## La4YSb5 (#87)
r²SCAN+rVV10 results
perceptual lightness L*: 67
colour parameter a*: -1
b* value: -1
chroma C*: 1

## CaPd3 (#166)
DFT (r2SCAN) results
perceptual lightness L*: 82
colour parameter a*: 0.00
b* value: 8
chroma C*: 8

## Cs2NaSnSb2 (Ibam)
r²SCAN+rVV10 results
perceptual lightness L*: 63
colour parameter a*: -2
b* value: -5
chroma C*: 5

## Y3PtIn5 (#189)
DFT (r2SCAN) results
perceptual lightness L*: 77
colour parameter a*: 6
b* value: -1
chroma C*: 6

## LaRhSi (#198)
DFT (r2SCAN) results
perceptual lightness L*: 78
colour parameter a*: 1
b* value: 8
chroma C*: 9

## Cu6TiVSe8 (P-4m2)
DFT (r2SCAN) results
perceptual lightness L*: 60
colour parameter a*: 8
b* value: -5
chroma C*: 9

## Au8ZnSn2 (#12)
DFT (r2SCAN) results
perceptual lightness L*: 89
colour parameter a*: 0.00
b* value: 7
chroma C*: 7

## Sr3Al3Ge2 (Cmcm)
DFT (r2SCAN) results
perceptual lightness L*: 73
colour parameter a*: 1
b* value: -3
chroma C*: 3